Computed values

Formula  Space group  Case  Functional  Remark  Result
alpha-Sr$_{2}$VO$_{4}$  I4/mmm  -  PBEsol+DMFT  -  largest paramagnetic-state d-shell local moment at long times 0.700 μ_B; largest instantaneous d-shell moment m$_{inst}$ 1.579 μ_B
orthorhombic K$_{2}$Ni$_{4}$Te$_{3}$Se  Amm2  -  PBEsol+DMFT  -  largest paramagnetic-state d-shell local moment at long times 0.187 μ_B; largest instantaneous d-shell moment m$_{inst}$ 1.011 μ_B; m*/m$_{band}$ 1.646
(110)-oriented tetragonal CoPtCuAl$_{5}$ surface  P4mm  slab thickness = 6.0 Å  PBEsol+DMFT  -  largest paramagnetic-state d-shell local moment at long times 0.488 μ_B; largest instantaneous d-shell moment m$_{inst}$ 1.420 μ_B; m*/m$_{band}$ 1.362
alpha-As2Te3  C2/m  Rh substituting for As (3-fold site), 1 in 12  PBEsol+DMFT  -  largest paramagnetic-state d-shell local moment at long times 0.025 μ_B; largest instantaneous d-shell moment m$_{inst}$ 1.108 μ_B
(111)-oriented cubic K$_{2}$VBr$_{6}$ surface  Fm-3m  slab thickness = 11.7 Å  PBEsol+DMFT  -  largest paramagnetic-state d-shell local moment at long times 1.113 μ_B; largest instantaneous d-shell moment m$_{inst}$ 1.746 μ_B
(110)-oriented cubic Mn surface  Pm-3n  slab thickness = 8.5 Å  PBEsol+DMFT  -  largest paramagnetic-state d-shell local moment at long times 3.292 μ_B; largest instantaneous d-shell moment m$_{inst}$ 3.513 μ_B
Ta2V2CN3  P3m1  -  PBEsol+DMFT  -  largest paramagnetic-state d-shell local moment at long times 0.390 μ_B; largest instantaneous d-shell moment m$_{inst}$ 1.775 μ_B; m*/m$_{band}$ 1.286
TiNbAu  P4/nmm  (001) surface, 9.2 Å film  PBEsol+DMFT  -  largest paramagnetic-state d-shell local moment at long times 0.241 μ_B; largest instantaneous d-shell moment m$_{inst}$ 1.747 μ_B; m*/m$_{band}$ 1.169
CsVI3  P63/mmc  neutral V vacancy, 30-atom cell  PBEsol+DMFT  not the ground state  largest paramagnetic-state d-shell local moment at long times 3.029 μ_B; largest instantaneous d-shell moment m$_{inst}$ 3.136 μ_B
orthorhombic Mg$_{5}$Pt$_{6}$Al  Immm  Ni dopant on a Pt site (13-fold site), 1 out of 12  PBEsol+DMFT  -  largest paramagnetic-state d-shell local moment at long times 0.035 μ_B; largest instantaneous d-shell moment m$_{inst}$ 0.920 μ_B
orthorhombic Pt$_{6}$Ni$_{5}$P  Immm  -  PBEsol+DMFT  -  largest paramagnetic-state d-shell local moment at long times 0.480 μ_B; largest instantaneous d-shell moment m$_{inst}$ 1.057 μ_B
orthorhombic Fe$_{5}$Co$_{6}$Al  Immm  -  PBEsol+DMFT  -  largest paramagnetic-state d-shell local moment at long times 2.407 μ_B; largest instantaneous d-shell moment m$_{inst}$ 2.670 μ_B
Ni7SiAl8  I4/mmm  close pair  PBEsol+DMFT  -  largest paramagnetic-state d-shell local moment at long times 0.036 μ_B; largest instantaneous d-shell moment m$_{inst}$ 0.932 μ_B
tetragonal Pd$_{2}$InO$_{4}$  I4$_{1}$/a  -  PBEsol+DMFT  -  largest paramagnetic-state d-shell local moment at long times 0.040 μ_B; largest instantaneous d-shell moment m$_{inst}$ 1.030 μ_B
tetragonal CaRuO$_{4}$  I4$_{1}$  neutral interstitial O, 24 atoms per supercell  PBEsol+DMFT  -  largest paramagnetic-state d-shell local moment at long times 1.404 μ_B; largest instantaneous d-shell moment m$_{inst}$ 2.035 μ_B
B2 CoGa  Pm-3m  Zr substituting for Ga, 1 in 16  PBEsol+DMFT  -  largest paramagnetic-state d-shell local moment at long times 0.256 μ_B; largest instantaneous d-shell moment m$_{inst}$ 1.384 μ_B